DFT results

[mBEEF] Mg2LaPt (Cmcm, #63), (010)-oriented surface, 15.5 Å slab (remark: doubtful: it includes the strain energy of another functional's geometry): specific surface energy = 0.83 J m⁻²